Computed values

Al₃B₅N₄P₄ (#8) / PBE+D3(BJ) / minimum distance from Al to its nearest neighbors: 1.888 Å / maximum distance from Al to its first-shell neighbors: 2.391 Å